{"formula": "cubic BaO3Sn", "sg": "Pm-3m", "case": "uniaxial [111] strain of +0.5%", "xc": "rigid-ion Morse (force field)", "softest optical mode frequency at q = 0 (negative if unstable) [cm⁻¹]": 137.9}
{"formula": "trigonal In4SSeTe2", "sg": "P3m1", "xc": "PET-OMat-S+D3(BJ) (machine-learned potential)", "softest optical mode frequency at q = 0 (negative if unstable) [cm⁻¹]": 17.26}